DFT results

HISS run on ZnTe in F-43m, Ge on Zn's site, net spin 0 μB at charge +2 and 1 μB at charge +1 (remark: such values missed their lab check) finished: emission FWHM at 0 K for electron capture in charge state +2 = 0.19 eV, full width at half maximum of the emission band at 0 K for hole capture at charge +1 = 0.17 eV
DFT-r2SCAN run on HfZrO4 (HZO) in Pc, silicon on the hafnium site, N↑ − N↓ equivalent to 0 μB at q = 0 and 1 μB at q = -1, higher-lying local minimum at q = 0 (remark: the host also self-traps holes; such values missed their lab check) finished: full width at half maximum of the emission band at 0 K for hole capture at charge -1 = 0.48 eV
DD-r2SCAN run on diamond cubic silicon in Fd-3m, substitutional boron impurity neighboring a silicon self-interstitial, total magnetic moment 1 μB for q = 0 and 0 μB for q = -1 (remark: one charge is never the lowest (negative U); such values missed their lab check) finished: full width at half maximum of the emission band at 0 K for hole capture at charge -1 = 0.16 eV
DFT-r2SCAN run on wurtzite aluminum nitride, manganese on the aluminum site, total magnetic moment 4 μB for q = 0 and 5 μB for q = -1 (remark: such values missed their lab check) finished: emission FWHM at 0 K for electron capture in charge state 0 = 0.58 eV, full width at half maximum of the emission band at 0 K for hole capture at charge -1 = 0.53 eV
HISS run on monoclinic zirconium dioxide, arsenic on the zirconium site, total magnetic moment 1 μB for q = -2 and 0 μB for q = -3 (remark: one charge is never the lowest (negative U); the same atoms are lower as another defect; a lower electronic state was found; the host also self-traps holes; such values missed their lab check) finished: full width at half maximum of the emission band at 0 K for hole capture at charge -3 = 0.52 eV
DD-r2SCAN run on C-type yttria, nitrogen on the oxygen site, total magnetic moment 1 μB for q = +2 and 0 μB for q = +1 (remark: one charge is never the lowest (negative U); the spin is unsure; such values missed their lab check) finished: emission FWHM at 0 K for electron capture in charge state +2 = 0.60 eV
HISS run on hexagonal lanthana, nickel on the lanthanum site, N↑ − N↓ equivalent to 2 μB at q = -1 and 1 μB at q = -2, higher-lying local minimum at q = -1 (remark: it has rearranged away from the named sites; such values missed their lab check) finished: emission FWHM at 0 K for electron capture in charge state -1 = 0.49 eV
HISS run on low quartz (silica), phosphorus on the silicon site neighboring a hydrogen interstitial defect, N↑ − N↓ equivalent to 1 μB at q = -1 and 0 μB at q = -2, higher-lying local minimum at q = -1 (remark: one charge is never the lowest (negative U); the pair isn't bound at some charges; such values missed their lab check) finished: emission FWHM at 0 K for electron capture in charge state -1 = 0.68 eV, full width at half maximum of the emission band at 0 K for hole capture at charge -2 = 0.65 eV
DFT-r2SCAN run on periclase (magnesium oxide), cobalt on the magnesium site, N↑ − N↓ equivalent to 2 μB at q = +1 and 3 μB at q = 0, higher-lying local minimum at q = +1 (remark: a lower electronic state was found; such values missed their lab check) finished: emission FWHM at 0 K for electron capture in charge state +1 = 0.75 eV
HISS run on zinc-blende ZnS, missing sulfur atom, total magnetic moment 0 μB for q = +2 and 1 μB for q = +1 (remark: one charge is never the lowest (negative U); such values missed their lab check) finished: emission FWHM at 0 K for electron capture in charge state +2 = 0.25 eV, full width at half maximum of the emission band at 0 K for hole capture at charge +1 = 0.32 eV
HISS run on C (carbon) in Fd-3m, substitutional scandium impurity, total magnetic moment 1 μB for q = 0 and 0 μB for q = -1 (remark: such values missed their lab check) finished: emission FWHM at 0 K for electron capture in charge state 0 = 0.16 eV, full width at half maximum of the emission band at 0 K for hole capture at charge -1 = 0.21 eV
DFT-HSE06 run on 4H-silicon carbide in P63mc, magnesium on the silicon site neighboring magnesium on the silicon site, both defects at cubic (k) sites of the Si sublattice, net magnetic moment 2 μB when the charge is -2 and 1 μB when it is -3 (remark: the spin is unsure; the pair isn't bound at some charges; such values missed their lab check) finished: emission FWHM at 0 K for electron capture in charge state -2 = 0.42 eV, full width at half maximum of the emission band at 0 K for hole capture at charge -3 = 0.27 eV